Simulation summary

According to HISS, a substitutional potassium impurity at the rubidium site in Cd1 F7 Rb1 Zr1 (space group #63) (1 out of 4) has a theoretical largest spacing between adjacent energy levels near the Fermi level of 8.641 eV and a theoretical energy gap between occupied and unoccupied states of 8.641 eV.

At the DD-RSH-CAM+SOC level, Ga1 O2 Tl1 (space group #46) shows a theoretical largest spacing between adjacent energy levels near the Fermi level of 3.551 eV and a theoretical energy gap between occupied and unoccupied states of 3.551 eV.

According to r2SCAN0, As1 In3 P1 Sb1 (space group #25) has a theoretical largest spacing between adjacent energy levels near the Fermi level of 1.037 eV and a theoretical energy gap between occupied and unoccupied states of 1.037 eV.

According to GGA-PBEsol, Mg substituting for Li in LiCl2 (space group P-1) (1 in 8) has a theoretical largest spacing between adjacent energy levels near the Fermi level of 1.797 eV and a theoretical energy gap between occupied and unoccupied states of 0.712 eV.

According to GW (G0W0 from r2SCAN), a substitutional iron impurity at the gallium site in hexagonal gallium(II) sulfide (1 out of 16) (remark: doubtful) has a theoretical largest spacing between adjacent energy levels near the Fermi level of 1.553 eV and a theoretical energy gap between occupied and unoccupied states of 1.553 eV. As measured, undoped GaS (P63/mmc) has a band gap of 2.53 eV.

According to HSE12, a neutral copper interstitial in barium hexafluorostannate (space group #225) (periodic cell with 32 atoms) (remark: doubtful) has a theoretical largest spacing between adjacent energy levels near the Fermi level of 2.102 eV.

At the HSE level, perovskite potassium nickel trifluoride (space group #221) shows a theoretical largest spacing between adjacent energy levels near the Fermi level of 6.255 eV, a theoretical energy gap between occupied and unoccupied states of 6.255 eV and a maximum local spin moment of 1.760 Bohr magnetons. Measurements on KNiF3 (Pm-3m) find a band gap of 6.2 eV (cubic perovskite, approximate value) and an ordered moment of 1.9 μB (perovskite, for Ni, neutron diffraction).

At the SCAN0 level, silicon dioxide (space group #122) shows a theoretical largest spacing between adjacent energy levels near the Fermi level of 8.772 eV and a theoretical energy gap between occupied and unoccupied states of 8.772 eV. In experiments on SiO2 (phase not stated), the band gap is 9.0 eV (300 K).

According to HSE12, I substituting for At in K2LaO6At (space group Fm-3m) (1 in 4) (remark: doubtful) has a theoretical largest spacing between adjacent energy levels near the Fermi level of 2.817 eV.

According to r²SCAN, a neutral missing oxygen atom (site 2 of 2) in Ga2 Hf1 Mg1 O6 (space group #146) (periodic cell with 40 atoms) has a theoretical largest spacing between adjacent energy levels near the Fermi level of 3.342 eV and a theoretical energy gap between occupied and unoccupied states of 3.342 eV.

At the HSE level, a neutral Zn vacancy (site 1 of 2) in Cd3Zn2SSe4 (space group Cm) (30-atom cell) (remark: doubtful: the moment doesn't fit the electron count, so bands are partly filled on this k-mesh) shows a theoretical largest spacing between adjacent energy levels near the Fermi level of 1.318 eV, a theoretical energy gap between occupied and unoccupied states of 0.000 eV, a net spin magnetic moment per cell of 1 Bohr magnetons and a maximum local spin moment of 0.175 Bohr magnetons.

At the DD-PBE0 level, a substitutional zinc impurity at the boron site in magnesium boron nitride (space group #123) (1 out of 8) shows a theoretical largest spacing between adjacent energy levels near the Fermi level of 1.442 eV, a theoretical energy gap between occupied and unoccupied states of 0.000 eV, a net spin magnetic moment per cell of 1 Bohr magnetons and a maximum local spin moment of 0.129 Bohr magnetons.